Calculations on Pb₂ScLiO₆ in #146 with r2SCAN+rVV10 (remark: doubtful) yield a reciprocal of the direction-averaged inverse hole effective mass of 2.734 m_e.
With GFN1-xTB (tight binding), we obtain for ordered Ge₀.₇₅Si₀.₂₅ in #115 (remark: doubtful: the gap is so narrow that the bands may be inverted) a reciprocal of the direction-averaged inverse hole effective mass of 0.070 m_e.
With r2SCAN+D3(BJ), we obtain for Sn₂SiS₃Se₃ in #156 a reciprocal of the direction-averaged inverse hole effective mass of 0.570 m_e.
Calculations on ordered SrSn₀.₂₅Si₀.₅Ge₀.₂₅O₃ in #1 with PBEsol yield a reciprocal of the direction-averaged inverse hole effective mass of 3.266 m_e, a shear modulus (VRH average) of 34.04 GPa, a Hill-averaged Young's modulus of 86.77 GPa, a maximum zone-centre phonon frequency ω_max of the modelled cell of 979.5 1/cm, a ΔH_mix relative to Sr₂SiGeO₆ (P21) and Sr₂SnSiO₆ (P21) of 2.103 meV atom⁻¹ and a Poisson's ratio from the Hill-averaged bulk and shear moduli of 0.275.
Calculations on ordered Sc₀.₅In₀.₅N in #99 with PBEsol yield a reciprocal of the direction-averaged inverse hole effective mass of 0.662 m_e, a shear modulus (VRH average) of 121.7 GPa, a Hill-averaged Young's modulus of 302.0 GPa, a c11 of 377.5 GPa and a c12 of 80.44 GPa.
Calculations on ZnMg₂Se₂Te in #119 with r²SCAN yield a reciprocal of the direction-averaged inverse hole effective mass of 0.704 m_e.
Calculations on indium orthophosphate (InPO₄) in #82 with WC yield a reciprocal of the direction-averaged inverse hole effective mass of 3.106 m_e, a shear modulus (VRH average) of 6.42 GPa, a Hill-averaged Young's modulus of 17.33 GPa, a c11 of 33.27 GPa and a c12 of 4.23 GPa.
With rVV10, we obtain for LiC₂N₃ in #63 (remark: doubtful) a reciprocal of the direction-averaged inverse hole effective mass of 2.526 m_e.
Calculations on PdKCsI₄ in #47 with PBEsol yield a reciprocal of the direction-averaged inverse hole effective mass of 0.778 m_e, a shear modulus (VRH average) of 4.74 GPa, a Hill-averaged Young's modulus of 12.10 GPa, a maximum zone-centre phonon frequency ω_max of the modelled cell of 212.7 1/cm, a Poisson's ratio from the Hill-averaged bulk and shear moduli of 0.278 and a polycrystalline longitudinal sound velocity of 1.925 km s⁻¹.
With TASK, we obtain for HgSr₃F₈ in #221 a reciprocal of the direction-averaged inverse hole effective mass of 3.514 m_e.
Calculations on scandium orthotantalate (ScTaO₄) in #14 with r²SCAN yield a reciprocal of the direction-averaged inverse hole effective mass of 2.519 m_e, a shear modulus (VRH average) of 106.4 GPa, a Hill-averaged Young's modulus of 273.7 GPa, a Poisson's ratio from the Hill-averaged bulk and shear moduli of 0.286 and a polycrystalline longitudinal sound velocity of 7.272 km s⁻¹.
Calculations on SnBi4S7 in P-3m1 with r2SCAN+SOC (remark: doubtful: the gap is so narrow that the bands may be inverted) yield a reciprocal of the direction-averaged inverse hole effective mass of 0.638 m_e.
With N12, we obtain for MgSc2SnN4 in I-42m a reciprocal of the direction-averaged inverse hole effective mass of 1.749 m_e.
With rVV10, we obtain for ZrTeSe₄ in #12 a reciprocal of the direction-averaged inverse hole effective mass of 0.131 m_e, a shear modulus (VRH average) of 20.23 GPa, a Hill-averaged Young's modulus of 50.52 GPa and a Poisson's ratio from the Hill-averaged bulk and shear moduli of 0.248.
With HLE16, we obtain for Al₂Na₂OSe₃ in #5 a reciprocal of the direction-averaged inverse hole effective mass of 1.665 m_e.
Calculations on Al5P2AsBi2 in I-4m2 with PBEsol (remark: doubtful: the gap is so narrow that the bands may be inverted) yield a reciprocal of the direction-averaged inverse hole effective mass of 0.347 m_e.
With r²SCAN, we obtain for Rb₂SeCl₄IBr in #107 a reciprocal of the direction-averaged inverse hole effective mass of 1.438 m_e and a maximum zone-centre phonon frequency ω_max of the modelled cell of 264.2 1/cm.
With optB86b-vdW, we obtain for NaBr3 in P-1 (remark: doubtful) a reciprocal of the direction-averaged inverse hole effective mass of 4.019 m_e.
Calculations on InNa₂KCl₆ in #148 with r²SCAN (remark: doubtful) yield a reciprocal of the direction-averaged inverse hole effective mass of 4.835 m_e.
With PBEsol, we obtain for SrBa₅Se₂Te₄ in #12 a reciprocal of the direction-averaged inverse hole effective mass of 0.392 m_e, a shear modulus (VRH average) of 19.71 GPa, a Hill-averaged Young's modulus of 49.73 GPa, a maximum zone-centre phonon frequency ω_max of the modelled cell of 129.1 1/cm, a ΔH_mix relative to Sr₃SeTe₂ (Immm) and Ba₃SeTe₂ (Immm) of 6.900 meV atom⁻¹ and a Poisson's ratio from the Hill-averaged bulk and shear moduli of 0.261.
Calculations on ordered MgTe₀.₂₅Se₀.₇₅ in #215 with LDA yield a reciprocal of the direction-averaged inverse hole effective mass of 0.452 m_e, a shear modulus (VRH average) of 14.60 GPa, a Hill-averaged Young's modulus of 39.75 GPa, a maximum zone-centre phonon frequency ω_max of the modelled cell of 318.9 1/cm, a ΔH_mix relative to MgTe (F-43m) and MgSe (F-43m) of 14.87 meV atom⁻¹ and a Poisson's ratio from the Hill-averaged bulk and shear moduli of 0.361.
With r²SCAN, we obtain for Pb₂RaBaF₈ in #123 a reciprocal of the direction-averaged inverse hole effective mass of 2.622 m_e, a maximum zone-centre phonon frequency ω_max of the modelled cell of 325.4 1/cm and a ΔH_mix relative to BaRa₃F₈ (Pm-3m) and BaPb₃F₈ (Pm-3m) of 10.19 meV atom⁻¹.
Calculations on Rb2ThAu2Te4 in C2/m with PBEsol (remark: doubtful) yield a reciprocal of the direction-averaged inverse hole effective mass of 0.311 m_e.
With rVV10, we obtain for BeMgGe₂As₄ in #82 a reciprocal of the direction-averaged inverse hole effective mass of 0.112 m_e.
With r²SCAN, we obtain for LaIn4AgS8 in R3m a reciprocal of the direction-averaged inverse hole effective mass of 0.853 m_e, a maximum zone-centre phonon frequency ω_max of the modelled cell of 339.6 1/cm and a ΔH_mix relative to La₅AgS₈ (F-43m) and In₅AgS₈ (F-43m) of 46.19 meV atom⁻¹.
With r2SCAN+rVV10, we obtain for AgNiC₄N₄ in #63 (remark: doubtful) a reciprocal of the direction-averaged inverse hole effective mass of 2.691 m_e.
With v2-sregTM, we obtain for B₃NP₂ in #44 a reciprocal of the direction-averaged inverse hole effective mass of 0.289 m_e.
With PBEsol, we obtain for PbSi₄C₅ in #119 (remark: doubtful) a reciprocal of the direction-averaged inverse hole effective mass of 0.556 m_e.
Calculations on ordered NaAuBaTe₁.₅Se₀.₅ in #1 with PBEsol (remark: doubtful) yield a reciprocal of the direction-averaged inverse hole effective mass of 0.806 m_e.
Calculations on BeAg2I2Br2 in Fmm2 with rSCAN (remark: doubtful) yield a reciprocal of the direction-averaged inverse hole effective mass of 1.074 m_e.
With PBEsol, we obtain for Bi₃Pt₂Fe₂Zr₄Sb in #5 a reciprocal of the direction-averaged inverse hole effective mass of 1.165 m_e, a shear modulus (VRH average) of 60.10 GPa, a Hill-averaged Young's modulus of 157.2 GPa, a Poisson's ratio from the Hill-averaged bulk and shear moduli of 0.308 and a polycrystalline longitudinal sound velocity of 4.471 km s⁻¹.
With HSE06, we obtain for PdAg₂F₃Br in #38 (remark: doubtful) a reciprocal of the direction-averaged inverse hole effective mass of 1.281 m_e.